Calculated properties

Q: What does HSE06 on r²SCAN geometries give for an O atom (bonded to 2 In and 1 Ga; 2.50 Å from the defect) at interstitial H (charge -1; as H on metal; nearest metals Ga at 1.7 Å, In at 2.0 Å, In at 2.4 Å, In at 3.2 Å and Ga at 3.4 Å) in low-density amorphous InGaZnO4 (4.75 g/cm³) (remark: such values missed their lab check; a learned potential made the glass; usually not the lowest form at this charge)?
A: The quadrupole coupling C_Q of ¹⁷O is -4.10 MHz.